* InAt₃ (C2/m, monoclinic), two-dimensional (2D) nanosheet, 2 layers: DFT (LDA) (remark: doubtful) electron effective mass 0.20 m_e
* Ag₂PbBr₄ (C2/m, monoclinic): HISS electron effective mass 0.49 m_e
* Na₂ZrCl₆ (R-3, rhombohedral): HSE06+D3(BJ) (remark: doubtful) electron effective mass 3.32 m_e
* LiNbO3-type MgTiO3 (R3c): HISS electron effective mass 1.67 m_e
* Sc4MoWO12 (Amm2): DFT-r2SCAN electron effective mass 2.51 m_e
* CoTeBr (C2/m): rVV10 (remark: doubtful) electron effective mass 0.52 m_e
* W₂SO₅ (P4mm, tetragonal): DFT-HSE06 (remark: doubtful) electron effective mass 0.32 m_e
* Cs₂LiAgBr₂Cl₂ (Pmm2, orthorhombic): DFT-PBEsol electron effective mass 0.35 m_e
* ordered Sn₀.₂Ge₀.₈S₀.₂Te₀.₈ (Cm, monoclinic): DFT-PBEsol electron effective mass 0.12 m_e
* Pb₃S₂Se (P2₁/m, monoclinic): MGGAC (remark: doubtful) electron effective mass 0.18 m_e
* CdBr₂ (P6₃mc, hexagonal): rVV10 electron effective mass 0.24 m_e
* K2Rb3AuO2Te (Pmm2): PBEsol+D3(BJ) (remark: doubtful) electron effective mass 0.94 m_e
* In2Al2PSbAs2 (Cmm2): DFT-r2SCAN electron effective mass 0.11 m_e
* thortveitite-type Cd₂V₂O₇: r2SCAN+D3(BJ) electron effective mass 1.53 m_e
* In₃Ga₃SSe₅ (Cm, monoclinic): DFT (LDA) electron effective mass 0.11 m_e
* ZrSe₂ (P6₃mc, hexagonal), two-dimensional (2D) nanosheet, 2 layers: DFT (LDA) electron effective mass 0.36 m_e
* RbCdBiCl₆ (P312, trigonal): DFT-r2SCAN electron effective mass 1.19 m_e
* ordered GaP₀.₂₅As₀.₅Sb₀.₂₅ (I-4, tetragonal): DFT-PBEsol electron effective mass 0.03 m_e
* BaGe7As3P9 (P1): DFT-r2SCAN (remark: doubtful) electron effective mass 0.59 m_e
* Cs2H2SSe (P-1): MS-B86bl electron effective mass 0.44 m_e
* Ta₃V₃N₁₀ (Amm2, orthorhombic): DFT-PBEsol electron effective mass 0.48 m_e
* In2SnSiO6 (P31m): DFT-r2SCAN electron effective mass 0.26 m_e
* MgIn₂Te₄ (Ama2, orthorhombic): WC electron effective mass 0.11 m_e
* Al₂SiO₅ (Cmcm, orthorhombic): DFT-r2SCAN electron effective mass 0.41 m_e
* Ba₂MgAl₂As₄ (C2/m, monoclinic): r2SCAN+rVV10 electron effective mass 0.32 m_e
* CaTlTeI (R3m, rhombohedral): DFT (LDA) (remark: doubtful) electron effective mass 0.94 m_e
* Ba₃La₃AsP₂Se₃ (Cm, monoclinic): DFT-PBEsol (remark: doubtful) electron effective mass 0.33 m_e
* CsPb₂Cl₅ (Immm, orthorhombic): DFT-PBEsol electron effective mass 0.43 m_e
* ordered ZrIBr₀.₅Cl₀.₅ (P1, triclinic): vdW-DF3-opt1 (remark: doubtful) electron effective mass 0.76 m_e
* ordered Sn₀.₂Ge₀.₈S₀.₆Te₀.₄ (R3m, rhombohedral): DFT-PBEsol (remark: doubtful: the gap is so narrow that the bands may be inverted) electron effective mass 0.13 m_e
* K₂AuAgO₄ (Amm2, orthorhombic): DFT (LDA) electron effective mass 1.05 m_e
* Mg₃Pb₄Se₇ (C2/m, monoclinic): vdW-DF2 electron effective mass 0.28 m_e